compound; theory; remark; result
MnTe (0001) with an Y₃Ge₄ (001) overlayer; r2SCAN+rVV10; this method failed a lab check: work of separation; work of separation 0.625 J/m2
ZrSe₃ (001) with a ZnGeP₂ (110) overlayer; r2SCAN+rVV10; -; "work of separation 0.326 J/m2; shortest distance across the interface 3.09 Å; dipole-induced potential shift at the interface 0.364 eV"